Calculated properties

* CdZn4O5 (Cm), V_Zn^× (site 3 of 4), 30-atom simulation cell: DFT (r2SCAN) computed maximum bandgap in the neighbourhood of the Fermi energy 0.485 eV, computed HOMO-LUMO energy gap ΔEHL 0.000 eV